Simulation summary

[HSE06] intermetallic BaRhPd₂Ga₄ (112̄0) (R3̄m, No. 166), 6.4 Å slab: density of states N(E) averaged over approximately EF ± 0.2 eV = 0.423 states/eV per atom